{"formula": "AlCl3 on α-cristobalite SiO2(101) with 4.9 single silanols per nm²", "case": "coverage 0.61 × 10¹⁴ cm⁻², molecular state", "xc": "r2SCAN+rVV10", "shortest bond from adsorbate Al to surface O [Å]": 1.87, "shortest hydrogen bond (O-H···Cl, from the surface's H to the acceptor) [Å]": 2.30, "largest change in Al-Cl bond length on adsorption [Å]": 0.077}
{"formula": "wurtzite ZnO", "sg": "P63mc", "case": "Pd on Zn's site, net spin 3 μB at charge +1 and 2 μB at charge 0", "xc": "hybrid DFT (HSE06)", "mass-weighted displacement ΔQ between the charge states (+1/0) [amu^½ Å]": 2.82, "largest displacement of an atom between the charge states (+1/0) [Å]": 0.21}
{"formula": "two-atom system of uncharged O and Fe in free space", "case": "lowest electronic state found, unrestricted calculation", "xc": "scalar-relativistic ωB97M-V", "remark": "unlike r2SCAN's", "net number of unpaired spins (0.45 Å apart)": 0.00, "net number of unpaired spins (0.5 Å apart)": 0.00, "net number of unpaired spins (0.7 Å apart)": 0.00, "net number of unpaired spins (0.8 Å apart)": 0.00, "net number of unpaired spins (1.1 Å apart)": 0.00}
{"formula": "amorphous In-Ga-Zn oxide (In:Ga:Zn = 3:2:1)", "case": "Ga atom (neighbours O at 1.88, 1.89, 1.92 and 2.00 Å; H at 1.70 Å; nearest metal Zn at 3.02 Å; 1.7 Å from the defect) at an O vacancy holding one H (charge -1; as H on metal; the missing O was bonded to 2 In and 2 Ga; nearest metals In at 2.0 Å, In at 2.3 Å, Ga at 2.3 Å, Ga at 2.3 Å and In at 2.9 Å)", "xc": "r2SCAN ΔSCF", "remark": "not checked against measurements; a learned potential made the glass; it may ionize in a larger cell; metals trap two of the electrons, and in HSE06 such forms are almost never as stable as charge +1; without the cell's charged background, about 0.2 eV higher per unit of positive charge", "core-level Ga 2p binding-energy shift (relative to its element's mean in the defect-free film) [eV]": 0.37}
{"formula": "amorphous Ga-Zn-O with Ga:Zn = 1:2", "case": "Ga atom (bonded to 4 O; 3.05 Å from the defect) at an O vacancy holding one H (charge -1; as H on metal; the missing O was bonded to 1 Ga and 3 Zn; nearest metals Zn at 1.5 Å, Zn at 1.6 Å, Zn at 1.8 Å, Zn at 2.0 Å and Zn at 3.3 Å)", "xc": "DFT (r2SCAN)", "remark": "not checked against measurements; a learned potential made the glass; metals trap two of the electrons, and in HSE06 such forms are almost never as stable as charge +1; without the cell's charged background, about 0.2 eV higher per unit of positive charge; with the core hole its sign may differ", "initial-state Ga 1s binding-energy shift (relative to its element's mean in the defect-free film) [eV]": 0.23, "initial-state Ga 1s binding-energy shift (relative to the same atom without the defect) [eV]": -0.17}
{"formula": "one Mo atom on free-standing monolayer 1T-ZrS2 with two S vacancies, one in each face and as close as they can be", "case": "where it lands", "xc": "r2SCAN+rVV10", "remark": "this method missed its lab check", "distance from the sheet's mid-plane [Å]": 1.61}
{"formula": "electron-induced loss of a singly charged fluorine cation from gas-phase RhHF2 leaving neutral RhHF and 2 free electrons", "xc": "CCSD(T)//ωB97X-D3(BJ)", "remark": "not checked against measurements", "thermochemical threshold energy at 0 K [eV]": 21.29}
{"formula": "CH2* → CH* + H* on the N-terminated ε-TaN(10-11) surface", "xc": "harmonic transition-state theory on optB88-vdW//rev-vdW-DF2", "remark": "the same calculation in rev-vdW-DF2 missed its lab check on barriers", "log10 of the forward rate constant in s⁻¹ (200 °C)": 9.7, "log10 of the forward rate constant in s⁻¹ (300 °C)": 10.3, "log10 of the forward rate constant in s⁻¹ (400 °C)": 10.7, "log10 of the backward rate constant in s⁻¹ (300 °C, per site at unit coverages)": 3.3}
{"formula": "4H-SiC", "case": "vacancy–phosphorus defect pair (VC–PC), 4H polytype, charge 0, spin 1/2, on the hexagonal site of C and the quasi-cubic site of C, about Cs symmetry, nucleus: C with 4 Si at 1.86 to 1.90 Å, 1.9 Å from the atom with the most spin, mean of 2 alike", "xc": "r2SCAN on HSE06 geometries", "remark": "this charge is never the stable one", "net spin on the atom (in its Voronoi cell) [electrons]": 0.013}
{"formula": "diamond cubic Si", "case": "vacancy–arsenic defect pair (VSi–AsSi), charge 0, spin 1/2, about Cs symmetry, nucleus: Si with 3 Si at 2.36 to 2.49 Å, 3.66 Å from the atom with the most spin, mean of 2 alike", "xc": "hybrid DFT (HSE06)", "net spin on the atom (in its Voronoi cell) [electrons]": 0.025, "net s spin on the atom (in its PAW sphere) [electrons]": 0.003, "net p spin on the atom (in its PAW sphere) [electrons]": 0.003, "net d spin on the atom (in its PAW sphere) [electrons]": 0.002}
{"formula": "one Mo atom on free-standing monolayer 1H-WS2 with O in place of one S of the upper face", "xc": "r2SCAN+rVV10", "remark": "not checked against measurements; from below, a trap on the path costs more to leave; assumes that the spin changes freely", "barrier to pass through the sheet from where it lands (from above) [eV]": 3.28, "barrier to pass through the sheet from where it lands (from below) [eV]": 3.10}
{"formula": "AlCl3 adsorbed on TiN(111) terminated by a NH monolayer that continues the N sublattice", "case": "coverage 1.08 × 10¹⁴ cm⁻², molecular state", "xc": "rev-vdW-DF2", "remark": "not checked against measurements; an idealized termination; a bond of the surface opens", "adsorption energy (against half a free Al2Cl6 molecule) [eV]": -1.52}
{"formula": "amorphous InGaZnO4", "case": "Zn atom (bonded to 5 O; 3.54 Å from the defect) at an O vacancy holding one H (charge -1; as H on metal; the missing O was bonded to 1 In and 3 Zn; nearest metals In at 1.4 Å, Zn at 2.2 Å, Zn at 2.4 Å, Zn at 3.0 Å and In at 3.2 Å)", "xc": "LAK on r2SCAN geometries", "remark": "such values missed their lab check; a learned potential made the glass; metals trap two of the electrons, and in HSE06 such forms are almost never as stable as charge +1; includes a lasting rearrangement of the glass; the sign means little, as η is near 1", "quadrupole coupling C_Q of ⁶⁷Zn [MHz]": -8.1}
{"formula": "surface-fluorinated bixbyite-type Y2O3(111) with 3.1 F atoms/nm² in bridging positions", "case": "etch step HBr(g) → Br (on 3 Y) + H (on 1 O) (HBr splitting its H-Br bond, starting over Y and O), A_cell = 1.94 nm²", "xc": "r2SCAN+rVV10", "computed gap of the thin slab with its surface states (before the step) [eV]": 4.25, "computed gap of the thin slab with its surface states (with the products adsorbed) [eV]": 4.29}
{"formula": "H atom occupying a grain-boundary interstice in hcp Ru, asymmetric 70° boundary, (10 -6 -4 1)/(8 -6 -2 -9)", "case": "ML-potential energy ranking 80 of 112 (1 = lowest energy), solute loading 0.99 atoms per nm²", "xc": "RPBE", "remark": "not checked against measurements", "segregation energy from its most stable site in bulk Ru (negative if bound) [eV]": 0.32}
{"formula": "OH-terminated m-HfO2(-111) (terminal OH: 2.3 nm⁻², bridging OH: 2.3 nm⁻²)", "case": "C atom (bonded to 3 H and Si; one of 3 alike) of intact adsorbed SiHMe3, 0.76 nm⁻² coverage", "xc": "PBEsol ΔSCF on r2SCAN+rVV10 geometries", "remark": "its lab check passed, but had no case like this", "core-level C 1s binding energy (from the vacuum level of the adsorbate-free surface, calibrated to one measured line) [eV]": 289.60}
{"formula": "reaction TaCl5(g) + 9 SiH2I2(g) → TaSi2(s) + 9/2 SiI4(g) + 5/2 SiCl2(g) + 9 H2(g)", "xc": "ωB97M-V with measured sublimation enthalpies and rev-vdW-DF2's formation energy of the solid", "remark": "this method missed its lab check", "reaction enthalpy at 298 K [eV]": 1.41}
{"formula": "the gas-phase reaction MeCpH → cyclo[C(CH2)CH2CHCHCH] + H", "case": "MeCpH: 1-methylcyclopentadiene", "xc": "PBE0-D3(BJ)", "remark": "not checked against measurements", "reaction enthalpy at 298 K [kJ/mol]": 323.9, "reaction entropy at 298 K and 1 bar [J/(mol K)]": 112}
{"formula": "reaction Hacac* → acac* + H* on Si-terminated CoSi2(111)", "case": "Hacac: acetylacetone (enol), acac: acetylacetonate", "xc": "harmonic transition-state theory on rev-vdW-DF2", "remark": "this method missed its lab check on barriers", "log10 of the forward rate constant in s⁻¹ (200 °C)": 10.2, "log10 of the forward rate constant in s⁻¹ (300 °C)": 11.0, "log10 of the forward rate constant in s⁻¹ (400 °C)": 11.6, "log10 of the backward rate constant in s⁻¹ (300 °C, per site at unit coverages)": 4.8, "log10 of the reaction probability per collision from the gas (300 °C)": -0.9}
{"formula": "Si3N4", "case": "PKA on the N sublattice, β-phase Si3N4, 20.6 eV primary knock-on atom from a site off the C3 axes, 3-fold coordinated by Si, 182-atom simulation cell at 0 K, launched roughly 3° off [0001], 34° from head-on with a bonded neighbour, aimed to miss the N atom 2.9 Å ahead by 0.1 Å, one run", "xc": "RPBE on r2SCAN geometries", "remark": "not checked against measurements", "energy stored in the relaxed damage [eV]": 6.21}
{"formula": "Mo3Si", "sg": "Pm-3n", "case": "freestanding [100]-oriented nanowire, 0.55 nm in diameter,, 8-atom Mo6Si2 repeat unit, axial transport at 300 K", "xc": "RPBE on rescaled r2SCAN geometries", "remark": "not checked against measurements", "ballistic conductance (Fermi level shifted by -0.2 eV) [G₀]": 3.73, "ballistic conductance (Fermi level shifted by -0.1 eV) [G₀]": 2.53, "ballistic conductance (Fermi level shifted by +0.1 eV) [G₀]": 2.27, "ballistic conductance (Fermi level shifted by +0.2 eV) [G₀]": 2.82}
{"formula": "wurtzite GaN with Sc on 33.3% of the cation sites", "case": "stress-free, one quasi-random Ga32Sc16N48 cell, lowest unconstrained path found for polarization reversal in 48 formula units", "xc": "r2SCAN+rVV10", "remark": "not checked against measurements", "switching barrier [meV per formula unit]": 88.1}
{"formula": "Si in place of one Ti atom 4.2 Å below the Al-terminated γ-TiAl(110) surface", "case": "indices of the four-atom cell", "xc": "rev-vdW-DF2", "height of Si above the clean surface's top atoms [Å]": -4.18, "displacement of Si from the lattice site [Å]": 0.02, "distance from Si to the nearest Ti [Å]": 2.60, "distance from Si to the nearest Al [Å]": 2.85, "Bader charge of Si [e]": -1.35, "largest displacement of a host atom [Å]": 0.24}
{"formula": "reaction Mo(CH2CHCH2)Cp(CO)2(g) + 5/2 N2H4(g) → Mo(s) + CH2CCH2(g) + 5 HCN(g) + 2 CO(g) + 11/2 H2(g)", "xc": "optB88-vdW//rev-vdW-DF2", "remark": "this method missed its lab check, putting depositions too far uphill", "electronic reaction energy [eV]": 8.47, "reaction free energy with each gas at 1 bar (200 °C) [eV]": -0.18, "reaction free energy with each gas at 1 bar (300 °C) [eV]": -1.63, "reaction free energy with each gas at 1 bar (400 °C) [eV]": -3.08}
{"formula": "C:Hf0.5Zr0.5O2 in the antipolar Pbca phase, 3.12 cation% C", "case": "no applied stress, one SQS realization with cell contents Zr16Hf15CO64", "xc": "HSE06 on r2SCAN+rVV10 geometries", "remark": "not checked against measurements", "highest filled level relative to the polar Pca21 phase's (aligned at the anions) [eV]": 0.02, "lowest empty level relative to the polar Pca21 phase's (aligned at the anions) [eV]": -0.10}
{"formula": "the reaction NiCl2* + H* → NiCl* + HCl* on Ni-terminated δ-Ni2Si(100) (axes b < a < c)", "xc": "rev-vdW-DF2", "remark": "this method puts whole depositions too far uphill", "reaction energy (each species adsorbed separately) [eV]": 0.89}
{"formula": "zinc-blende GaAs", "sg": "F-43m", "case": "platinum at an interstitial site (Pt(i)), μi = μi(pure element) for every species", "xc": "rev-vdW-DF2 with HSE06 band edges", "remark": "a lower state may be missing; not checked against measurements", "formation energy with Fermi level in mid gap [eV]": 1.96, "most stable charge with Fermi level in mid gap [e]": 0.00}
{"formula": "formation of CH3C(O)CHC(CH2)O* and H* from acac* on the Rh(111) slab", "case": "acac: acetylacetonate", "xc": "harmonic transition-state theory on rev-vdW-DF2", "remark": "this method missed its lab check on barriers", "log10 of the forward rate constant in s⁻¹ (200 °C)": 10.5, "log10 of the forward rate constant in s⁻¹ (300 °C)": 11.1, "log10 of the forward rate constant in s⁻¹ (400 °C)": 11.4, "log10 of the backward rate constant in s⁻¹ (300 °C, per site at unit coverages)": 7.3}
{"formula": "gas-phase ion-pair formation e⁻ + HfCl4(NHMe2) → HfCl4⁻ + HNMe2⁺ + e⁻", "xc": "PBE0-D3(BJ)//ωB97X-D3(BJ)", "remark": "not checked against measurements", "thermochemical threshold energy at 0 K [eV]": 8.01}
{"formula": "hydroxylated β-Ga2O3(010), with 5.8 terminal OH and 5.8 bridging OH per nm²", "xc": "HSE06//r2SCAN+rVV10", "remark": "a thin slab's edges, which may be those of its other face", "valence band maximum relative to the vacuum level [eV]": -7.78, "conduction band minimum relative to the vacuum level [eV]": -3.10}
{"formula": "breaking of the Si-N bond of the SiN_x model cluster Si(OH)3-NH2 by the HF/H3O⁺ pair in water", "case": "explicit solvation by 3 extra waters, 1 molar etchant in preassociated form, associative channel", "xc": "ωB97M-V/C-PCM//B3LYP-D4", "remark": "this method missed its lab check; ωB97M-V's Si-N barriers are far below those from measured etch rates", "Gibbs energy barrier at 25 °C (largest rise from the reactants or any minimum reached first) [kJ/mol]": 25.7, "log10 of the Eyring rate per bond in s⁻¹ (25 °C, 1 mol/L of preassociated etchant)": 8.3}
{"formula": "gaseous InMe(CF3)", "case": "name: methyl(trifluoromethyl)indium", "xc": "ωB97M-V without VV10//ωB97X-D3(BJ)", "remark": "not checked against measurements", "mean static electronic polarizability [Å³]": 11.2}